We ran r2SCAN on an O atom (bonded to 2 In, 1 Ga and 1 Zn; 3.32 Å from the defect) at interstitial H (charge -1; as a hydroxyl; nearest metals Ga at 2.5 Å, In at 2.6 Å, In at 2.8 Å, In at 2.8 Å and In at 3.1 Å) in low-density amorphous structure of InGaZnO4 at 5.24 grams per cubic centimetre (remark: not checked against measurements; a learned potential made the glass; metals trap two of the electrons, and in HSE06 such forms are almost never as stable as charge +1; without the cell's charged background, about 0.2 eV higher per unit of positive charge; with the core hole its sign may differ) and found that its initial-state O 1s core-level binding energy shift relative to the O average in the defect-free film is 0.22 eV and its initial-state contribution to the O 1s binding energy shift, referenced to the same atom with no defect present is 0.12 eV.
We ran r2SCAN on an O atom (bonded to 4 Zn; 3.00 Å from the defect) (the lower in shift of 2 such) at interstitial H (charge -1; as a hydroxyl; nearest metals Zn at 2.3 Å, Zn at 2.3 Å, In at 2.5 Å, Zn at 2.6 Å and Zn at 2.6 Å) in amorphous In-Zn oxide (In:Zn = 1:5) (remark: not checked against measurements; a learned potential made the glass; it may ionize in a larger cell; metals trap two of the electrons, and in HSE06 such forms are almost never as stable as charge +1; includes a lasting rearrangement of the glass; without the cell's charged background, about 0.2 eV higher per unit of positive charge; with the core hole its sign may differ) and found that its initial-state O 1s core-level binding energy shift relative to the O average in the defect-free film is -0.57 eV and its initial-state contribution to the O 1s binding energy shift, referenced to the same atom with no defect present is -0.01 eV.
We ran r2SCAN on an O atom (bonded to 2 In and 2 Ga; 3.40 Å from the defect) at an O vacancy (charge 0; the missing O was bonded to 3 In and 1 Ga; nearest metals In at 1.7 Å, In at 2.0 Å, Ga at 2.2 Å, In at 2.7 Å and Ga at 3.3 Å) in a-InGaO (In:Ga = 2:1) (remark: not checked against measurements; a learned potential made the glass; includes a lasting rearrangement of the glass; with the core hole its sign may differ) and found that its initial-state O 1s core-level binding energy shift relative to the O average in the defect-free film is 0.50 eV and its initial-state contribution to the O 1s binding energy shift, referenced to the same atom with no defect present is 0.29 eV.
When an O atom (neighbours Ga at 1.82 Å (which has 4 O), Ga at 1.87 Å (5 O), Zn at 2.01 Å (5 O); 3.31 Å from the defect) at an O vacancy (charge +2; the missing O was bonded to 1 In, 1 Ga and 1 Zn; nearest metals In at 2.4 Å, Zn at 2.4 Å, Ga at 3.2 Å, Ga at 3.3 Å and In at 3.4 Å) in amorphous indium gallium zinc oxide with an atomic ratio of In:Ga:Zn = 1:3:2 is calculated with r2SCAN (remark: not checked against measurements; a learned potential made the glass; includes a lasting rearrangement of the glass; without the cell's charged background, about 0.2 eV higher per unit of positive charge; with the core hole its sign may differ), the initial-state O 1s core-level binding energy shift relative to the O average in the defect-free film is -0.52 eV and the initial-state contribution to the O 1s binding energy shift, referenced to the same atom with no defect present is -0.92 eV.